Simulation summary

Compound & Theory & d$_{min}$(O–Ti), adsorbate O to surface Ti [Å] & Adsorbate O–H bond length [Å] \\
\hline
H$_2$O adsorbed on the N/Ti-terminated TiN(100) surface & rev-vdW-DF2 & 2.31 & 0.98 \\